Task: estimate the PBEsol result for B3N5Sb2 [R3m] (+2% [0001] uniaxial strain).
Answer: cell volume per atom 9.6 A^3/atom

Task: estimate the EAM (force field) result for FeW [Cmmm] ((001)-plane biaxial strain: -1.2%).
Answer: cell volume per atom 13.6 A^3/atom

Task: estimate the PBE+U result for FeO5PSr [C2].
Answer: cell volume per atom 14.1 A^3/atom

Q: What does GFN1-xTB (tight binding) give for AlAs2Ga2P [P3m1] ((11-20)-plane biaxial strain: -0.75%)?
A: The cell volume per atom is 22.6 A^3/atom.

Q: What does PET-OMat-S (machine-learned potential) give for AgMo [R-3m]?
A: The cell volume per atom is 16.5 A^3/atom.

Task: estimate the rev-vdW-DF2 result for N3NbTi2 [Immm].
Answer: cell volume per atom 9.9 A^3/atom

Q: What does PET-MAD-S 1.6 (machine-learned potential) give for titanium monosilicide (TiSi) [Cmmm]?
A: The cell volume per atom is 14.5 A^3/atom.

Q: What does SCAN give for HgCdSeTe [Pmm2]?
A: The cell volume per atom is 31.7 A^3/atom.